KP$_{3}$ (space group R3) / HSE06 / calculated minimum vertical gap between the valence and conduction bands 2.78 eV / calculated density 1.69 g/cc / E$_{hull}$ (compound itself excluded from the hull) 40 meV atom⁻¹
NdTa$_{7}$O$_{19}$ (space group P1) / HSE06 (remark: 4f levels left out) / calculated minimum vertical gap between the valence and conduction bands 4.62 eV
CH$_{3}$NH$_{3}$Na$_{2}$InSi(BF$_{4}$)$_{2}$F$_{6}$ (space group R3m) / r²SCAN+rVV10 / calculated minimum vertical gap between the valence and conduction bands 5.35 eV
BeGa$_{2}$GeN$_{4}$ (space group I-42m) / HSE06 / calculated minimum vertical gap between the valence and conduction bands 3.89 eV
GaSiO$_{3}$ (space group P-31m) / HSE06 / calculated minimum vertical gap between the valence and conduction bands 5.44 eV
CsAuAl$_{2}$Te$_{4}$ (space group C2/c) / HSE06 / calculated minimum vertical gap between the valence and conduction bands 2.37 eV
wurtzite LiF / HSEsol / calculated minimum vertical gap between the valence and conduction bands 9.97 eV / calculated density 2.22 g/cc / E$_{hull}$ (compound itself excluded from the hull) 23 meV atom⁻¹ [observed: LiF (Fm-3m): band gap 14.2 eV (bulk), density 2.64 g/cm³ (single crystal, 295.4 K)]
MgPdF6 (space group R-3) / LDA / calculated minimum vertical gap between the valence and conduction bands 2.04 eV
LiAgAl$_{2}$Se$_{4}$ (space group I-4) / HSE06+D3 / calculated minimum vertical gap between the valence and conduction bands 3.39 eV / calculated density 4.42 g/cc / E$_{hull}$ (compound itself excluded from the hull) -3 meV atom⁻¹
Pb$_{5}$Bi$_{2}$Te$_{8}$ (space group C2/m) / HSE06 / calculated minimum vertical gap between the valence and conduction bands 0.15 eV
BaPd$_{2}$O$_{3}$ (space group Cmmm) / HSE06 / calculated minimum vertical gap between the valence and conduction bands 1.70 eV
CaNb$_{2}$O$_{6}$ (space group Pnma) / HSE06 / calculated minimum vertical gap between the valence and conduction bands 4.66 eV / calculated band-gap energy (incl. SOC) 4.65 eV
ordered Hf$_{0.5}$Zr$_{0.5}$O$_{2}$ (space group P-4m2) / r²SCAN / calculated minimum vertical gap between the valence and conduction bands 4.93 eV
rhombohedral perovskite BiAlO$_{3}$ / HSE06 / calculated minimum vertical gap between the valence and conduction bands 4.14 eV / calculated band-gap energy (incl. SOC) 3.71 eV
CaAlO(BO$_{3}$) (space group Pccn) / HSE06 / calculated minimum vertical gap between the valence and conduction bands 6.59 eV
SrCrRhO$_{4}$ (space group Pnma) / HSE06 / calculated minimum vertical gap between the valence and conduction bands 3.21 eV